Simulation summary

| formula | space group | functional | mean electronic relative permittivity | long-wavelength refractive index (mean over directions) |
|---|---|---|---|---|
| ordered Cs0.25K0.25Rb0.5MgSb | #107 | DFT-r2SCAN | 6.608 | 2.571 |